formula & system & theory & remark & C_Q(⁷¹Ga) [MHz] \\
\hline
amorphous ternary oxide containing gallium and zinc in a mole ratio of 5 to 1 & Ga atom (bonded to 4 O; 2.73 Å from the defect) at interstitial H (charge +1; as a hydroxyl; nearest metals Ga at 2.3 Å, Zn at 2.3 Å, Ga at 2.6 Å, Ga at 2.7 Å and Ga at 2.8 Å) & LAK on r²SCAN geometries & such values missed their lab check; a learned potential made the glass; includes a lasting rearrangement of the glass & 25.9 \\